With r²SCAN+rVV10, we obtain for a top Zn atom (originally bonded to 4 F and 1 O) carrying 2 C2H5 (the surface has 2 F fewer) on fluorinated (10$\bar{1}$0)-oriented wurtzite ZnO, fluorine areal density 11.9×10¹⁴ cm⁻² (lateral cell area of 1.34 nm²) (remark: a state may be metastable; the surface is metastable, as it has a lower form) a Bader charge q of the zinc atom of 0.86 e, a total Bader charge on the ligands of -0.64 e, an outward atomic displacement of Zn of 1.46 Å and a number of unbroken bonds between the Zn atom and the surface of 0.0.